Mg$_{2}$In (P$\bar{6}$2m, hexagonal) by r2SCAN → Drude plasma frequency 6.11 eV, rms electron group velocity at E$_{F}$ 9.79 ×10⁵ m/s, ρ·λ 14.0 ×10⁻¹⁶ Ω m², plasma frequency along the direction where it is lowest 5.42 eV, largest principal plasma frequency 7.30 eV, best-axis ρλ 10.5 ×10⁻¹⁶ Ω m²
Hf$_{4}$InC$_{2}$S (P$\bar{6}$m2, hexagonal) by r2SCAN → Drude plasma frequency 3.18 eV, rms electron group velocity at E$_{F}$ 6.10 ×10⁵ m/s, ρ·λ 29.9 ×10⁻¹⁶ Ω m², plasma frequency along the direction where it is lowest 1.93 eV, largest principal plasma frequency 3.65 eV, best-axis ρλ 23.0 ×10⁻¹⁶ Ω m²